Simulation summary

- TiN/o-ZrO$_2$/TiN stack in short circuit ((001)-oriented Pca2_1 film, Ti-terminated (111) electrodes), 8 cation planes thick, rock-salt TiN strained to fit the film, abrupt single-domain model, polarization counted from cubic fluorite, with 1/2 O removed and 1/2 F added for each outermost cation at its top interface, polarized away from the top interface: LDA on r²SCAN+rVV10 geometries (remark: not checked against measurements; includes any change in the interface's reconstruction) energy change from the stoichiometric interface (relative to O2 and F2 at 0 K, uncorrected) 0.98 eV per O replaced
- zero-bias MIM junction of FE ZrO$_2$(001) (Pca2_1) with Mo(110) on both sides, 8 cation planes thick, bcc Mo strained to fit the film, abrupt single-domain model, polarization counted from cubic fluorite, with 1/2 O removed and 1/2 N added for each outermost cation at its top interface, polarized away from the top interface: LDA on r²SCAN+rVV10 geometries (remark: not checked against measurements; includes any change in the interface's reconstruction) energy change from the stoichiometric interface (relative to O2 and N2 at 0 K, uncorrected) 2.18 eV per O replaced